## Ba₄Au₂S₄BrCl in P2/m
DFT-LDA results
remark: doubtful: it includes the strain energy of another functional's geometry
energy of mixing from Ba2AuS2Br and Ba2AuS2Cl in the R-3m structure: -30.87 meV/atom